Simulation summary

PBEsol run on Co (Fmmm) (remark: not the ground state) finished: magnetic moment per atom = 0.00 μB/atom [lab value: Co (P63/mmc): saturation moment per atom = 1.7 μB (bulk)]